[r2SCAN] Ti2AlC MAX phase in P63/mmc: crystal density = 4.03 g/cm³, decomposition energy ΔEd (compound minus competing phases) = -13 meV per atom, cohesive energy = 5.94 eV/atom, N(EF) = 0.31 per eV per atom [lab value: density 4.1 g/cm³ (211 MAX phase)]
[r²SCAN+rVV10] RuAsP in No. 10: crystal density = 7.34 g/cm³, decomposition energy ΔEd (compound minus competing phases) = 40 meV per atom, cohesive energy = 4.98 eV/atom [lab value: RuAsP (loellingite, Pnnm): density 7.41 g/cm³ (298 K)]
[r²SCAN+rVV10] orthorhombic Ti3Sn: crystal density = 6.10 g/cm³, decomposition energy ΔEd (compound minus competing phases) = 11 meV per atom, cohesive energy = 4.91 eV/atom, N(EF) = 0.68 per eV per atom [lab value: Ti3Sn (P63/mmc): density 6 g/cm³]
[r2SCAN] RaZr2O5 in No. 12: crystal density = 6.53 g/cm³, decomposition energy ΔEd (compound minus competing phases) = 77 meV per atom, cohesive energy = 6.91 eV/atom